Simulation summary

[SevenNet-l3i5+D3(BJ) (machine-learned potential)] Ag8SiGe3S12 [P1]: E_form = -0.31 eV/atom
[optB88-vdW] CoAg2Sn4 [C2/m] (remark: doubtful: it includes the strain energy of another functional's geometry): E_form = 0.00 eV/atom
[DFT (LDA)] monoclinic Pb4H8N2S2 [C2/c] (remark: doubtful: it includes the strain energy of another functional's geometry): E_form = -0.03 eV/atom
[DFT (PBEsol)] hexagonal AuNi4In [P-6m2]: E_form = 0.06 eV/atom
[DFT (LDA)] MnRhCoSi [F-43m] (remark: doubtful: it includes the strain energy of another functional's geometry): E_form = -0.38 eV/atom
[DFT (r2SCAN)] monoclinic Rb2SrSn2Se4 [C2/m]: E_form = -1.23 eV/atom
[PET-OMat-S (machine-learned potential)] tetragonal V2CoNi3 [P4/mmm]: E_form = -0.11 eV/atom
[DFT (r2SCAN)] tetragonal NbMoTi6 [P4/mmm]: E_form = 0.08 eV/atom
[GAM] monoclinic La2NiGaO6 [C2/m], FM (remark: doubtful: it includes the strain energy of another functional's geometry): E_form = -2.01 eV/atom
[hybrid DFT (HSE06)] rhombohedral Y4Zn2Al [R-3m]: E_form = -0.26 eV/atom
[SevenNet-l3i5 (machine-learned potential)] tetragonal Cs2NbBr4I2 [I4/mmm]: E_form = -1.34 eV/atom
[DFT (LDA)] Ti2SnSSe5 [Cm] (remark: doubtful: it includes the strain energy of another functional's geometry): E_form = -0.90 eV/atom
[SevenNet-0 (machine-learned potential)] TiCo2 [Cmmm]: E_form = -0.33 eV/atom
[RPA@r2SCAN] tetragonal CsNaTlPO4 [I-4]: E_form = -2.08 eV/atom
[DFT (PBEsol)] cubic Sr6Ga2O [Fm-3m]: E_form = -0.70 eV/atom
[DFT (r2SCAN)] tetragonal HfZn [P4/nmm]: E_form = -0.16 eV/atom
[LAK] RaBi2O6 [P-31m]: E_form = -1.51 eV/atom
[MS2] monoclinic HfZrSi2O8 [Pm] (remark: doubtful: it includes the strain energy of another functional's geometry): E_form = -3.14 eV/atom
[LAK] orthorhombic Hf2WTiO8 [C222] (remark: doubtful: it includes the strain energy of another functional's geometry): E_form = -3.27 eV/atom
[LAK] rhombohedral Ru2Co3Si10 [R-3m] (remark: doubtful: it includes the strain energy of another functional's geometry): E_form = -0.17 eV/atom
[r2SCAN+rVV10] cubic carbon disulfide [Pa-3]: E_form = 1.59 eV/atom
[rMS-RPBEl] tetragonal Cr2Mn3Al [P4/mmm]: E_form = -0.05 eV/atom
[DFT (PBEsol)] hexagonal neptunium trifluoride [P6_3/mmc]: E_form = -3.28 eV/atom
[SevenNet-0 (machine-learned potential)] cubic LaSn2TaO6 [Fm-3m]: E_form = -2.09 eV/atom